DFT results

1. reaction of adsorbed CoCl2 with adsorbed hydrogen to form adsorbed CoCl and adsorbed HCl on Co/Si-terminated CoSi(100) carrying 15.4 preadsorbed H atoms per nm², surface cell area 1.17 nm²: r²SCAN+rVV10//rev-vdW-DF2 (remark: this method puts whole depositions too far uphill; the energy of spin polarization is rev-vdW-DF2's; the program warned about an electronic state; the slab's lower magnetic state isn't used) reaction energy (each species adsorbed separately) 0.81 eV
2. the reaction SiBr3CH3* → SiBr3* + CH3* on Si/Ti-terminated C54-TiSi2(131) (axes a < b < c): optB88-vdW//rev-vdW-DF2 (remark: not checked against measurements) reaction energy (each species adsorbed separately) -1.12 eV
3. ligand-dissociation step Pt(cyclo[C(CH2)CHCHCHCH])(CH3)3* ⟶ Pt(CH3)3* + cyclo[C(CH2)CHCHCHCH]* at the Pt(111) surface: optB88-vdW//rev-vdW-DF2 (remark: this method puts whole depositions too far uphill; an adsorbate's ring lies on the surface, and has nearly left its metal) reaction energy (each species adsorbed separately) -1.21 eV
4. H-covered 4H-SiC(000-1) with bilayer steps, reaction H(g) + H* → H2(g) (abstraction by a radical) at a surface Si atom at a step's edge, 2.62 nm² cell: rev-vdW-DF2//r²SCAN+rVV10 (remark: not checked against measurements) reaction energy (from the separated reactants to the adsorbed products, before desorption) -0.97 eV, desorption energy of the gaseous product 0.07 eV
5. CH2CC* dissociation to CH2* + C2* on NiAl(100)-Al: optB88-vdW//rev-vdW-DF2 (remark: not checked against measurements) reaction energy (each species adsorbed separately) -0.01 eV
6. amorphous CaMgSi2O6, reaction Si-O + HF → Si-F + H-O of one molecule with one Si-O bond, at one 1.6 Å bond picked for a low transition state, with the attacked Si bonded to 4 O, and the leaving O to 1 Si and 2 Ca at angles of 94° and 134° to the bond: r²SCAN on r²SCAN+rVV10 geometries (remark: the same calculation in r2SCAN+rVV10 missed its lab check on reaction energies; a learned potential made the glass; other bonds change too; the search is unsure in glasses with a metal; the attacked bond doesn't fully break) reaction energy (from the free gas and the empty glass, negative if favourable) -0.37 eV
7. Co–H bond cleavage CoH* → Co* + H* on the Co/Si-terminated (110) face of CoSi2: r²SCAN+rVV10//rev-vdW-DF2 (remark: this method puts whole depositions too far uphill) reaction energy (each species adsorbed separately) -0.18 eV
8. H2* → 2 H* on Cp-precovered Ir(111) (1.2 Cp/nm²), surface cell area 1.61 nm²: rev-vdW-DF2 (remark: not checked against measurements) reaction energy (each species adsorbed separately) -0.86 eV
9. the reaction AlCl* + H* → Al* + HCl* on Al/Cu-terminated θ-CuAl2(101): rev-vdW-DF2 (remark: this method puts whole depositions too far uphill) reaction energy (each species adsorbed separately) 1.52 eV
10. a-Si3N4 with 4.3 NH2/nm² and 4.3 NH/nm², etch step (*N)2(*NH)SiF + HF(g) → (*N)(*NH)SiF2 + *NH (HF breaking the Si-N back bond (to *N)), attack on the 1.78 Å bond of the Si with pre-reaction bonds to F (1.61 Å) and N (1.70, 1.78, 1.82 Å), in a cell of 1.16 nm²: RPBE//r²SCAN+rVV10 (remark: not checked against measurements; its edge-sharing tetrahedra may be unusually reactive; one patch of a glass that a learned potential made; one site of one small amorphous model; the surface is metastable, as it has a lower form) reaction energy (from the separated reactants to the product) -0.69 eV
11. amorphous Ta2O5 with 4.7 OH per nm², reaction O-Ti(NMe2)3* + H2O → O-Ti(NMe2)2(OH)* + HNMe2 (co-reactant's ligand exchange; following O-H* + Ti(NMe2)4 → O-Ti(NMe2)3* + HNMe2; the grafted Ti is bonded to two O and one OH of the surface), 1.27 nm² cell: rev-vdW-DF2//r²SCAN+rVV10 (remark: not checked against measurements; one patch of a glass that a learned potential made; other bonds change too) reaction energy (from the separated reactants to the separated products) -0.45 eV, reaction energy (from the separated reactants to the adsorbed products, before desorption) -1.07 eV, desorption energy of the gaseous product 0.62 eV
12. reaction TiCpCl3* + SiI3* → TiCpCl2* + SiClI3* on Si/Ti-terminated Ti5Si3(0001): optB88-vdW//rev-vdW-DF2 (remark: this method puts whole depositions too far uphill; the program warned about an electronic state; an adsorbate's ring lies on the surface, and has nearly left its metal; an adsorbed state has a lower form, perhaps behind a barrier; a pose with a barely broken bond is lower) reaction energy (each species adsorbed separately) 0.95 eV